1. Ni2SbTe2 (P63/mmc): DFT-LDA average DOS within approximately ±0.2 eV of the Fermi level 0.526 states/eV per atom
2. hcp niobium metal: GGA-PBEsol average DOS within approximately ±0.2 eV of the Fermi level 1.353 states/eV per atom, avg. Fermi velocity vF 4.925 10⁵ m/s
3. RuNiGeSi (P21/m), on the lattice of CoNiGeSi: GGA-PBEsol average DOS within approximately ±0.2 eV of the Fermi level 0.420 states/eV per atom
4. orthorhombic LaAu (#63), external pressure of 1 GPa: GGA-PBEsol average DOS within approximately ±0.2 eV of the Fermi level 0.715 states/eV per atom, avg. Fermi velocity vF 4.449 10⁵ m/s